Crystal; Symmetry; System; Method; Remark; Result
GaF3(01-12) with one added GaF3 unit; -; reaction Ga* + 3 F* + 3 Hacac(g) → Ga(acac)3(g) + 3 HF(g) at the added Ga atom (originally bonded to 6 F), 2.01 nm² cell; RPBE//r²SCAN+rVV10; r2SCAN+rVV10 missed its lab check on which materials etch; overall ΔE per removed atom 0.78 eV
Sc3Ni4Si4; Immm; r2SCAN structure, axes a < b < c; PBEsol; -; average carrier speed at the Fermi level 3.24 ×10⁵ m/s
HI adsorbed on the Rh(111) surface; -; -; detailed balance with unit sticking on r²SCAN+rVV10//rev-vdW-DF2; "the same calculation in rev-vdW-DF2 missed its lab check on binding energies; some starts fell apart, so it may be short-lived; the slab's lower magnetic state isn't used"; "log10 of the rate constant for desorption in s⁻¹ at 200 °C 5.3; log10 of the rate constant for desorption in s⁻¹ at 300 °C 6.9; log10 of the rate constant for desorption in s⁻¹ at 400 °C 7.9"
amorphous Si3N4 with 4.3 NH2 and 4.3 NH per nm²; -; "reaction C6H4N3* + H2 → benzotriazole + H* at a full inhibitor layer of benzotriazole (bound by benzotriazole + NH2* → C6H4N3* + NH3; 3.4 per nm²), 1.16 nm² cell"; optB88-vdW//r²SCAN+rVV10; "r2SCAN+rVV10 missed its lab check on layers' densities and losses; its edge-sharing tetrahedra may be unusually reactive; one patch of a glass that a learned potential made; the slab has a lower form"; "activation energy from the adsorbed state 2.45 eV; saddle-point energy relative to the isolated reactants 2.26 eV; ΔE_rxn (separated reactants → adsorbed products) 0.19 eV; reaction energy from the separated reactants to the separated products 1.36 eV; energy required to desorb the gaseous product 1.17 eV"
pristine TiN(100); -; 1,2,4-triazole adsorbed, 1.16 nm² cell, gas at 10 Pa; transition-state theory on r²SCAN+rVV10; not checked against measurements; log10 θ_eq of the intact molecule at 250 °C, neglecting reactions -2.3
TaN(10-11) surface reaction Ta(NH2)I3* → Ta(NH)I3* + H* (ε phase, N-terminated slab); -; -; r²SCAN+rVV10//rev-vdW-DF2; "the same calculation in rev-vdW-DF2 missed its lab check; the barrier may be far too high, as the path may not begin at the reactant's lowest pose; no saddle was found on the path; a reactant or product has no intact minimum; further bonds break past the saddle"; energy of the highest point on the proposed path relative to the adsorbed reactant 0.73 eV
BCl3 adsorbed on bare monoclinic HfO2(001); -; coverage 0.95 per nm², intact; r²SCAN+rVV10; "the surface is metastable, as it has a lower form; at best metastable, as a reacted form is lower in r2SCAN+rVV10; a bond of the surface opens"; "shortest adsorbate–surface Cl–Hf distance 2.72 angstrom; shortest adsorbate–surface B–O distance 1.39 angstrom; maximum change in B–Cl bond length upon adsorption 0.293 angstrom"
wurtzite AlN with Si on 18.8% of the cation sites and compensating vacancies on 6.25% of the cation sites; -; stress-free, one quasi-random Al36Si9N48 cell, single domain; r²SCAN+rVV10; not checked against measurements; "elastic stiffness coefficient c11 (Voigt notation) 381 GPa; elastic stiffness coefficient c12 (Voigt notation) 129 GPa; elastic stiffness coefficient c13 (Voigt notation) 99 GPa; elastic stiffness coefficient c33 (Voigt notation) 352 GPa; elastic stiffness coefficient c44 (Voigt notation) 115 GPa"
Al3Hf; I4/mmm; randomly placed Al atoms on Hf sites, D022 structure, 6.2 per 100 lattice sites, or 25% of the Hf sites, atoms at rest, averaged over directions; r²SCAN + Kubo-Greenwood on PBEsol geometries; not checked against measurements; "ρ_0 93.5 μΩ·cm; concentration-normalised residual resistivity of the defects 15 μΩ cm per % of sites"
W substituting for Cu at the (101)[010] symmetric tilt grain boundary in θ-CuAl2; -; 1.08 solute atoms per nm²; PBEsol; "not checked against measurements; a lower structure of the clean boundary exists"; segregation energy relative to the equivalent site in bulk CuAl2 (negative if bound), most stable site -0.10 eV
5-layer stack of WS2 in AbA CaC AcA CaC AcA stacking; -; sites lettered from the bottom, anions in capitals; r²SCAN+rVV10; not checked against measurements; theoretical band gap E_g 1.23 eV
reaction CuCl* + Si* → Cu* + SiCl* on Cu(111); -; -; harmonic transition-state theory on r²SCAN+rVV10//rev-vdW-DF2; "the same calculation in rev-vdW-DF2 missed its lab check on barriers; the saddle is only one stage's, and another may be higher; DFT didn't follow the whole path"; log10 k_b (s⁻¹ per site, unit coverages) at 300 °C 11.9